Calculations on an N dangling bond (backed by two Si) near the interface of SiO2 on Si3N4 (3.7 Å into the amorphous Si3N4 from interface 2) with HISS (remark: one site in one model; a metastable level in HSE06; the defect moves or rebonds away from this site; the same calculation in HSE06 missed its lab check) yield a thermodynamic transition level ε(+2/+1) relative to the valence band maximum of amorphous Si3N4 of 1.20 eV.